a mean-field microkinetic model on r2SCAN+rVV10//rev-vdW-DF2 (worse than guessing on published processes) run on thermal ALD of ruthenium on (0001)-oriented ruthenium by sequential exposure to Ru(acac)2(CO)2 and HCHO, doses: 10 Pa for 2 s then 100 Pa for 10 s, with 5 s purges, acac: acetylacetonate (remark: this model missed its lab check; the model has no sink for the precursor's carbon, so any that stays limits growth; no growth of Ru, with solid C favoured; that may be false, as this functional puts deposition too far uphill) finished: net Ru growth per cycle at 100 °C = 0.00 atoms/nm²